Simulation summary

α-cristobalite SiO2(101) with 4.9 single silanols per nm², band of the symmetric Si-Cl stretch of Cl bonded to Si (one mode per cell) at the reacting site after the step O-SiMe3* + SiCl4 → O-SiCl3* + SiMe3Cl (earlier: SiMe3(NMe2) binds at O-H and loses NMe2 as HNMe2), 1.6 nm² cell by r²SCAN+rVV10 (remark: not checked against measurements; the product may have lower forms; less sure, as it couples to atoms that were held) → infrared intensity (per cell, field normal to the surface) 33 km/mol